First-principles data

When Hf6C5 (space group #12) (nonmagnetic calculation) is calculated with DFT-r2SCAN, the cell volume per atom is 13.7 Å³ per atom.
We ran DFT-r2SCAN on Bi2GeMoO8 (space group #11) and found that its magnetic moment is 0.00 Bohr magnetons per atom.
When Tm2ZrNi2 (space group #12) is calculated with DFT-r2SCAN, the G is 28 GPa and the tensile modulus is 73 GPa.
We ran DFT-PBEsol on a (01-12)-oriented surface of Ni2In2Ga (space group #164) (nonmagnetic calculation) and found that its surface energy per unit area is 1.23 J/m2.
We ran DFT-r2SCAN on BaNi3As2 (space group C2/m) and found that its magnetic moment is 0.00 Bohr magnetons per atom.
We ran DFT-r2SCAN on the (001) surface of BaSc2Os (space group P4/nmm) and found that its electron work function is 2.67 eV.
We ran DFT-HSE06 on Ti(SO4)(SeO3) (space group #147) and found that its calculated minimum direct band gap is 4.00 eV and its calculated band gap including spin-orbit coupling is 3.99 eV.
We ran DFT-r2SCAN on a (010)-oriented surface of NiRh2Bi6 (space group #14) (nonmagnetic calculation) and found that its electron work function is 4.32 eV.
We ran DFT-PBEsol on Al3GeP2 (space group #119) and found that its magnetic moment is 0.00 Bohr magnetons per atom.
When a (10-1)-oriented surface of Al6F19 (space group #1) is calculated with DFT-r2SCAN (remark: may be polar), the surface energy per unit area is 0.93 J/m2.
When CsC8Te (space group #2) is calculated with DFT-r2SCAN, the heat of formation is -0.17 eV/atom.
We ran DFT-r2SCAN on a neutral Zn vacancy in Zn4Be3Si3O12 (space group P-43n) (Zn-rich) and found that its defect formation enthalpy ΔHf is 3.79 eV.